First-principles data

## indium monoselenide (InSe), nanosheet, in-plane εxx = εyy = -0.5%
GGA-PBE results
lowest Γ-point phonon frequency excluding acoustic modes (imaginary reported as negative): 36.74 1/cm

## Mn5O8 (space group C2/m)
r²SCAN results
remark: doubtful: so small a gap may close between the k-points
calculated VBM–CBM gap: 0.06 eV

## Sn2PtS3Se3 (space group Cm), +1.6% biaxial strain in the (001) plane
HSE06@PBE results
calculated lowest direct bandgap: 1.728 eV

## monoclinic Hg3Mg2STe4 (space group Cm, monoclinic)
GGA-PBE results
V/N: 33.3 Å3/atom

## cubic Hg4Ni (space group Im-3m, cubic), pressurized to 1.5 GPa
PET-OMat-S (machine-learned potential) results
remark: without LO-TO splitting
highest phonon wavenumber at q = 0 (without LO–TO splitting): 205 1/cm

## ZrSi3O8 (space group Fmm2), +1.5% biaxial strain in the (100) plane
r²SCAN results
longest Si–X distance (X = first-shell neighbor): 1.624 Å
ε⊥ (normal to the (100) plane): -1.510 %

## trigonal Al2InSb3 (space group P3m1, trigonal)
GW (G₀W₀@PBE) results
calculated VBM–CBM gap: 1.19 eV

## hexagonal Ta2AsP (space group P-6m2, hexagonal), P-6m2 configuration, 25% heteroatomic pairs
GGA-PBE results
DOS within ~0.4 eV of EF: 0.191 states/eV per atom